Simulation summary

crystal & symmetry & functional & remark & net spin moment [Bohr magnetons per atom] & expt. \\
\hline
orthorhombic Cr2SeSI2 & Imm2 & r2SCAN+rVV10 & - & 1.00 & - \\
NbIr & P4/mmm & GGA-PBE & - & 0.00 & - \\
cubic CaGdRuH6 & F-43m & r2SCAN meta-GGA & - & 0.81 & - \\
tetragonal BaRh2SnGe & I4mm & r2SCAN meta-GGA & - & 0.00 & - \\
MnNiRhSn & F-43m & r2SCAN meta-GGA & - & 1.25 & MnNiRhSn (L2_1 Heusler, Fm-3m): saturation moment per atom 1.01 μB \\
TbPtSi & Pnma & GGA-PBE & 4f moments left out & 0.00 & - \\
monoclinic MoIBr3 & P2/m & r2SCAN+rVV10 & - & 0.00 & - \\
orthorhombic PbMnF4 & Cmc21 & GGA-PBE & - & 0.00 & - \\